First-principles data

| Crystal | Functional | Remark | Adsorption energy from the free atom (negative if bound) [eV] |
|---|---|---|---|
| Al/Mo(110) (single adatom, 3% biaxial tensile strain) | RPBE | the same calculation in r2SCAN+rVV10 missed its lab check on metal adatoms | -3.620 |
| lone Al adatom on an W-doped Al(111) surface (1/4 of top-layer sites substituted) | RPBE | the same calculation in r2SCAN+rVV10 missed its lab check on metal adatoms; the added element's arrangement is assumed | -2.582 |